Computed values

When ordered Sn0.5GeSi3.5C in Cm is calculated with PET-OMat-S (machine-learned potential) (remark: doubtful: the cell and its end members may not have kept one structure), the ΔH_mix relative to Ge3Si7C2 (Cm) and Sn3Si7C2 (Cm) is 12.48 meV atom⁻¹.